## tetragonal (P42/nmc) Hf0.5Zr0.5O2:Mg with Mg at a cation-site fraction of 3.12% and compensating V_O at an O-site fraction of 1.56%, on a (111) polar-phase template at +3% epitaxial strain, in its own energetically favored orientation, one Zr16Hf15MgO63 quasirandom configuration
r²SCAN+rVV10 results
remark: not checked against measurements; the tetragonal cell is distorted, and is tetragonal only on average
computed band gap (counting any defect levels): 4.46 eV

## the aqueous cleavage of the Si-Si bond of SiH2(OH)-SiH2SiH3 (a cluster model of silicon) by HF, 3 further explicit waters, etchant at 1 mol/L, associative path
LC-ωPBE-D3(BJ)/SMD//B3LYP-D4 results
remark: this method missed its lab check
effective activation Gibbs energy at 25 °C (maximum rise above the lowest preceding minimum, reactants included): 94.1 kJ/mol
common logarithm of the transition-state theory (TST) rate per bond per second in 1 molar etchant at 25 °C: -3.7

## thermal atomic layer deposition of NbSi2 from Nb(CH3)3Cl2 followed by Si3H8 on the Si-terminated NbSi2(10-12) surface, doses: 10 Pa for 2 s then 100 Pa for 10 s, with 5 s purges
a mean-field microkinetic model on optB88-vdW//rev-vdW-DF2 (worse than guessing on published processes) results
remark: this model missed its lab check; the model has no sink for the precursor's carbon, so any that stays limits growth; some by-products' volatility is assumed; saturation is unsure, as dense layers rebuild the surface; no growth of NbSi2, with solid C favoured; that may be false, as this functional puts deposition too far uphill
net Nb atom uptake per ALD cycle at 200 °C: 0.00 atoms/nm²
net Si atom uptake per ALD cycle at 200 °C: 0.00 atoms/nm²
net Nb atom uptake per ALD cycle at 300 °C: 0.00 atoms/nm²
net Si atom uptake per ALD cycle at 300 °C: 0.00 atoms/nm²

## ordered Hf0.5Zr0.5O2 (Pc), Ti-H pair (Ti_Hf–H_i), polar orthorhombic phase, Hf and Zr in alternate (001) planes, charge +1, C1 symmetry, local vibrational mode: the 2nd highest of 2, a bend or wag of H across its bond to O
PBEsol at r²SCAN's lattice results
wave number within the harmonic approximation: 887 cm⁻¹

## clean MgO(100) surface, Si atom (in H9NSi3; bonded to 3 H and N) of reacted trisilylamine (rearranged), adsorbed at an areal density of 0.71/nm²
PBEsol ΔSCF on r²SCAN+rVV10 geometries results
remark: not checked against measurements; other products may be lower
Si 2p3/2 XPS chemical shift vs. the Si atom bonded to 3 H and N in the free SiH3(NSi2H6) molecule: -2.05 eV

## β-gallium oxide (C2/m), substitutional Mg on the Ga site (Mg_Ga), charge 0, spin 1/2, on the Ga site with 6 O at a mean 2.00 Å, about C1 symmetry, nucleus: Mg with 6 O at 1.98 to 2.15 Å, part of the defect, 2.15 Å from the atom with the most spin
PBEsol on HSE06 geometries results
remark: the isotropic part lacks core polarization
A_iso(²⁵Mg): 1.80 MHz
axial component b of the ²⁵Mg hyperfine tensor (A∥ = A_iso + 2b): -0.13 MHz

## interstitial O in amorphous In-Zn oxide (In:Zn = 1:1), at a site where it rests at charge 0 as a peroxide ion, with O bonded to Zn at 2.02 Å, In at 2.24 Å, and O bonded to In at 2.19 Å, In at 2.32 Å, Fermi level at the conduction band minimum, against ½O2
HSE06 hybrid DFT results
remark: a learned potential made the glass; not checked against measurements, and a related check on crystals missed; one site in one model; includes a lasting rearrangement of the glass
defect formation energy, q = 0: 0.35 eV
defect formation energy, q = -2: -0.40 eV

## CHCHCHC* dissociation into CHCHC* and CH* on Ru(10-11)
rev-vdW-DF2 results
remark: this method missed its lab check
activation energy from the adsorbed reactant: 0.75 eV